Calculated properties

Within r²SCAN+rVV10 with HSE06 band edges, TiO2 (112) [I41/amd] on a tetragonal Na3PaF8 (001) substrate is found to have a valence-band edge of TiO2 above that of Na3PaF8 of -1.32 eV and a conduction-band edge of TiO2 above that of Na3PaF8 of -4.03 eV.

Within r²SCAN+rVV10 with HSE06 band edges, orthorhombic SrBi2Ta2O9 (100) on a trigonal BaMg2As2 (0001) substrate is found to have a valence-band edge of SrBi2Ta2O9 above that of BaMg2As2 of -2.41 eV and a conduction-band edge of SrBi2Ta2O9 above that of BaMg2As2 of -0.25 eV.

tetragonal InGaSb2 (100) [zincblende (110)] on a mullite-type Bi2Al4O9 (010) substrate was studied in r²SCAN+rVV10 with HSE06 band edges, where its valence-band edge of InGaSb2 above that of Bi2Al4O9 equals 3.01 eV and its conduction-band edge of InGaSb2 above that of Bi2Al4O9 equals -0.74 eV.

Within hybrid DFT (HSE06), I-42d MgGeAs2(110) on P-4m2 AlInP2(100) [zincblende (110)] (remark: not checked against measurements) is found to have a valence-band edge of MgGeAs2 above that of AlInP2 of 0.32 eV and a conduction-band edge of MgGeAs2 above that of AlInP2 of -0.34 eV.

Within r²SCAN+rVV10 with HSE06 band edges, cubic BeS (110) on a rhombohedral double perovskite Ba2BiSbO6 (11-20) substrate is found to have a valence-band edge of BeS above that of Ba2BiSbO6 of 0.56 eV and a conduction-band edge of BeS above that of Ba2BiSbO6 of 1.94 eV.

tetragonal Ga2AsP (112) [zincblende (110)] on a tetragonal InGaP2 (112) [zincblende (110)] substrate, fit 2 was studied in r²SCAN+rVV10 with dielectric-dependent hybrid r²SCAN band edges (remark: not checked against measurements), where its valence-band edge of Ga2AsP above that of InGaP2 equals 0.19 eV and its conduction-band edge of Ga2AsP above that of InGaP2 equals 0.13 eV.

Amm2 BaTiO3(010) on P42/mnm RuIn3(101) was studied in r²SCAN+rVV10 with HSE06 band edges, where its valence-band edge of BaTiO3 above that of RuIn3 equals -3.30 eV and its conduction-band edge of BaTiO3 above that of RuIn3 equals -0.34 eV.

chalcopyrite-type ZnSnSb2 (100) on a tetragonal HgCdTe2 (001) [zincblende (100)] substrate was studied in hybrid DFT (HSE06) (remark: not checked against measurements), where its valence-band edge of ZnSnSb2 above that of HgCdTe2 equals 0.65 eV and its conduction-band edge of ZnSnSb2 above that of HgCdTe2 equals 0.56 eV.

ferroelectric orthorhombic HfO2 (210) on a rhombohedral NaNO3 (10-11) substrate was studied in r²SCAN+rVV10 with HSE06 band edges, where its valence-band edge of HfO2 above that of NaNO3 equals 0.74 eV and its conduction-band edge of HfO2 above that of NaNO3 equals 1.65 eV.

Within r²SCAN+rVV10 with dielectric-dependent hybrid r²SCAN band edges, I-42d CdSnAs2(110) on I-42d AgGaTe2(110) (remark: not checked against measurements) is found to have a valence-band edge of CdSnAs2 above that of AgGaTe2 of 0.02 eV and a conduction-band edge of CdSnAs2 above that of AgGaTe2 of -0.95 eV.

P213 ZrOS(100) on Fm-3m CrN(100) was studied in r²SCAN+rVV10 with HSE06 band edges, where its valence-band edge of ZrOS above that of CrN equals -1.45 eV and its conduction-band edge of ZrOS above that of CrN equals 0.42 eV.

cubic PbSe (100) on a cubic Sc2O3 (100) substrate was studied in r²SCAN+rVV10 with HSE06 band edges, where its valence-band edge of PbSe above that of Sc2O3 equals 3.01 eV.